DFT results

When Ru2WO7 (space group P21) is calculated with r2SCAN+rVV10, the maximum magnetic moment on an individual atom is 1.02 μ_B, the magnetization is 0.00 T and the magnitude of the spin polarisation of the Fermi-level density of states is 0.00 %.

We ran DFT-r2SCAN on the barium magnesium tin selenide BaMgSn₂Se₆ (space group P1) and found that its ΔE_f is -1.01 eV per atom.

We ran r2SCAN+rVV10 on MgAl2Se4 (space group Pm) and found that its V/N is 25.2 Å³ per atom.

When the (100) surface of calcium hafnium oxide Ca₃Hf₂O₇ (space group Cmc2₁) is calculated with DFT-r2SCAN, the surface formation energy is 0.99 J m-2.

When Fe₂SBr₂ (space group Cmc2₁) is calculated with r2SCAN+rVV10, the ρ is 4.18 g/cc, the E_compound − E_competing phases is 63 meV atom⁻¹ and the cohesive energy E_c is 3.75 eV per atom.

We ran DFT-r2SCAN on the copper oxide Cu₂O₃ (space group Fdd2) and found that its G is 56 GPa and its Young's modulus of elasticity is 144 GPa.

We ran DFT-r2SCAN on the Ni-Zn-Al compound NiZn₂Al (space group Pm) and found that its calculated band gap is 0.00 eV.

When Na4CdNiO3 (space group P4/mmm) is calculated with DFT-r2SCAN, the maximum magnetic moment on an individual atom is 0.87 μ_B, the magnetization is 0.00 T, the magnitude of the spin polarisation of the Fermi-level density of states is 0.00 % and the ferromagnetic stabilization energy relative to the lowest competing magnetic order is -120 meV per magnetic atom.

When Ge₂As₂Te₅ (space group P-3m1) is calculated with G₀W₀@HSE06 with spin-orbit coupling, the E_inv (G0W0, negative for inverted bands) is 0.48 eV, the energy margin of the topological classification (G0W0) is 0.48 eV and the persistent inversion energy in the single-shot GW approximation is 0.48 eV.

We ran r2SCAN+rVV10 on BaAg2SiS4 (space group I-42m) and found that its V/N is 22.6 Å³ per atom.

When Cs₂NaMo₃O₉F₃ (space group R3) is calculated with HSE06 with spin-orbit coupling, the offset of the lowest direct bandgap above the fundamental bandgap (HSE06 hybrid functional with spin–orbit interaction) is 0.00 eV and the HSE06 band gap reduction due to spin-orbit coupling is 0.07 eV.

When the gold aluminum silicide AuAlSi₂ (space group R-3m) is calculated with DFT-r2SCAN, the ρ is 6.05 g/cc, the E_compound − E_competing phases is 101 meV atom⁻¹, the cohesive energy E_c is 4.19 eV per atom and the D(E_F) is 0.24 per eV per atom.

We ran r2SCAN+rVV10 on the zinc sulfide ZnS₂ (space group P6₃/mmc) and found that its ρ is 3.52 g/cc, its E_compound − E_competing phases is 534 meV atom⁻¹ and its cohesive energy E_c is 2.73 eV per atom.

We ran r2SCAN+U on the nickel indium aluminum oxide Ni₂InAlO₅ (space group P-1) and found that its ΔE_f is -1.99 eV per atom.

When the magnesium nickel antimonide Mg₃NiSb (space group Pbam) is calculated with r2SCAN+rVV10, the net magnetic moment μ is 0.00 Bohr magnetons per atom.

When Mn₂TeCl₂ (space group I-4m2) is calculated with r2SCAN+rVV10, the G is 9 GPa and the Young's modulus of elasticity is 24 GPa.